crystal & system & functional & remark & adsorption energy difference from the bare surface (positive if weaker) [eV] \\
\hline
CH3O adsorbed on Ir(211) precovered with 1.6 (EtCp) per nm² & 1.82 nm² cell & optB88-vdW//rev-vdW-DF2 & the same calculation in rev-vdW-DF2 missed its lab check on clean surfaces; the clean surface's cell may differ in width & 0.07 \\
Rh(CH2CHCH2)3 adsorbed on Rh(111) precovered with 12.7 H per nm² & 1.57 nm² cell & optB88-vdW//rev-vdW-DF2 & the same calculation in rev-vdW-DF2 missed its lab check on clean surfaces; an adsorbed state may be short-lived; it may split as it lands; it binds differently on the clean surface & 0.63 \\
SiH3SiH2SiH2* on Ni/Si-terminated NiSi(111) bearing 1.3 pre-adsorbed N,N′-diisopropylacetamidinate (iPr-amd) ligands per nm² & 1.54 nm² cell, iPr-amd: N,N'-diisopropylacetamidinate & rev-vdW-DF2 & this method missed its lab check on clean surfaces; the clean surface's cell may differ in width & 0.09 \\
CHOH adsorbed on Ru(10-15) precovered with 2.4 Me-amd per nm² & 1.69 nm² cell, Me-amd: N,N'-dimethylacetamidinate & RPBE//rev-vdW-DF2 & the same calculation in rev-vdW-DF2 missed its lab check on clean surfaces; the clean surface's cell may differ in width & 0.90 \\
MoCl4 adsorbed on Si-terminated Mo3Si(110) precovered with 7.4 CH3 per nm² & 1.35 nm² cell & r2SCAN+rVV10//rev-vdW-DF2 & the same calculation in rev-vdW-DF2 missed its lab check on clean surfaces; it may split as it lands; the layer has a lower arrangement that the search missed; it binds differently on the clean surface & 2.56 \\
COOH(ad) on a Mo(321) slab preloaded with 1.8 acac ligands per nm² & 1.67 nm² cell, acac: acetylacetonate & optB88-vdW//rev-vdW-DF2 & the same calculation in rev-vdW-DF2 missed its lab check on clean surfaces; the layer has a lower arrangement that the search missed; the clean surface's cell may differ in width & -0.08 \\
SiHI2/CoSi2(111) (Si termination, PF3 precoverage 1.8 nm⁻²) & supercell area of 1.12 nm² & r2SCAN+rVV10//rev-vdW-DF2 & the same calculation in rev-vdW-DF2 missed its lab check on clean surfaces; an adsorbed state may be short-lived & -0.06 \\